Calculated properties

Ba₂CuFeO₃S (space group P4/nmm) was studied in r2SCAN, where its net moment equals 0.61 μB/atom.

Sr₂As₂O₂Se₃ (space group C2/m) was studied in HSE06, where its calculated band gap equals 1.37 eV.